DFT results

ZnSe (space group F-43m, cubic), Fe_Zn at the (111) intrinsic stacking fault, defect charge of +1 by r2SCAN meta-GGA (remark: not checked against measurements) => dopant segregation energy at the site closest to the fault plane, taken from the side of the polar fault with the lower dopant energy, negative values meaning segregation is favored -0.003 eV
wz-GaN:Mg,Ta with 4.17% Mg and 2.08% Ta as percentages of all cation sites, 0 GPa, Ga45Mg2TaN48 quasirandom supercell, single configuration by HSE06 hybrid DFT (remark: not checked against measurements) => square of the thickness-mode electromechanical coupling factor kt 1.9 %
amorphous HfO2 with 6.7 OH/nm², reaction Hf(NMe2)4 → HfC8H24N4(H)* (in which the surface's O-H bond parts, with what it took from the surface in brackets; Hf(NMe2)4 = tetrakis(dimethylamido)hafnium) at a full inhibitor layer of (diethylamino)trimethylsilane (bound by SiMe3(NEt2) + H* → SiC3H9* + C4H11N; 2.5 per nm²), 1.19 nm² supercell by r2SCAN+rVV10 (remark: one patch of a glass that a learned potential made) => length of the reacting N–H bond in the transition-state structure 1.34 Å, length of the reacting O–H bond in the transition-state structure 1.19 Å
PtTiSi (space group Pnma, orthorhombic), crystal structure from r2SCAN, cell edges b, a, c in order of increasing length by LAK + Boltzmann transport with a constant mean free path (remark: the same calculation in r2SCAN missed its lab check; a component's sign depends on the scattering that is assumed) => ordinary low-field Hall coefficient RH for B ∥ a at 295 K (negative for electrons) 8.88 ×10⁻¹⁰ m³/C, low-field ordinary Hall constant at 295 K for a field applied along the b direction (positive if hole-like) 91.0 ×10⁻¹⁰ m³/C, low-field ordinary RH (295 K, H ∥ c) 49.8 ×10⁻¹⁰ m³/C, directional mean of the ordinary Hall coefficient for ωcτ ≪ 1 at 295 K (RH < 0 for electrons) 49.9 ×10⁻¹⁰ m³/C
adsorbed CH on ε-TaN(10-11) (N termination) by RPBE//rev-vdW-DF2 (remark: the same calculation in rev-vdW-DF2 missed its lab check) => formation energy referenced to gas-phase CH4 and H2 0.55 eV
interstitial H in amorphous In-Ga oxide (In:Ga = 2:1), 180-atom sample no. 8 by HISS (remark: a learned potential made the glass; not checked against measurements) => (+1/-1) transition level below the conduction band minimum (most stable site for each charge state, hydride only for charge -1) -0.81 eV, thermodynamic (+1/-1) level measured downwards from the conduction band minimum, with the site optimized separately for each charge state -0.65 eV
aqueous cleavage of the Sn-O bond of Sn(OH)3-OGa(OH)2(H2O) (a cluster model of an oxide of In, Ga, Zn or Sn, such as IGZO or ITO) by HF, with 3 extra explicit water molecules and 1 M etchant, route where the new group first attaches to the metal by LC-ωPBE-D3(BJ)/SMD//B3LYP-D4 (remark: this method missed its lab check; the metal has fewer neighbors than in many solids, so may react far more easily than its film; the metal may hold too few waters; ωB97M-V's barriers on metals are below measured ones; forms with a further bridge, which can be much lower, were left out) => largest free energy barrier at 25 °C measured from the reactants or any preceding minimum 55.5 kJ/mol, decadic logarithm of the Eyring–Polanyi rate per bond in s⁻¹ at 25 °C with etchant at 1 mol dm⁻³ 3.1
TiSi2 (space group Fddd), interstitial H, most stable site, H next to 2 Si and 2 Ti, H taken from H2 gas by r2SCAN meta-GGA (remark: not checked against measurements) => solution energy without ZPE correction 0.54 eV, ZPE-corrected solution energy 0.61 eV
aqueous reaction Si(NH2)3-NHSi(NH2)3 + OH⁻ (Si–N scission, SiN_x cluster model), associative attack at 1 molar etchant, with 3 more water molecules included explicitly by ωB97M-V/SMD//B3LYP-D4 (remark: this method missed its lab check) => Gibbs energy of the fourth transition state relative to the separated reactants (Si-N breaks and 2 H transfers, 25 °C) 67.6 kJ/mol, free energy of the product complex with respect to the isolated reactants at 25 °C -18.5 kJ/mol
formation of the SiH2⁻ product ion from gas-phase SiH2(SH)⁻ by SH loss by ωB97M-V//ωB97X-D3(BJ) (remark: not checked against measurements) => ΔE_diss(0 K) 3.56 eV
Si2N2O on Si(001), mean line of the regular Si atoms inside the amorphous Si2N2O in a stack by PBEsol on HSE06 geometries (remark: one small model of the interface; the frozen core made Si's shifts 12% too large in test molecules) => standard deviation of the site-resolved initial-state Si 2p XPS shifts 0.30 eV
bare W(110), reaction MoCl5 → MoCl4* + Cl* at a full inhibitor layer of 1,3-dimethylimidazol-2-ylidene (bound by IMe → C5H7N2* + ½ H2; 3.4 per nm²), 1.48 nm² cell by optB88-vdW//r2SCAN+rVV10 (remark: not checked against measurements; an unconfirmed saddle; the inhibitors move aside, over an unknown barrier) => TS energy relative to separated reactants -2.69 eV, ETS − EIS, with the adsorbed state as initial state (IS) 0.09 eV, transition-state destabilization by the inhibitor (positive if raised), inhibited minus uninhibited surface at their respective best sites 3.31 eV